First-principles data

We ran r2SCAN with HSE06 band edges on the H_{i} defect in hexagonal As2 Ca1 Ga2 (space group P63/mmc) (Δμ at the growth limit of lowest defect ΔH_f) and found that its formation energy with Fermi level at valence band top (charge +1) is 1.88 eV, its formation energy with Fermi level at valence band top (charge 0) is 1.65 eV and its formation energy with Fermi level at valence band top (charge -1) is 1.66 eV.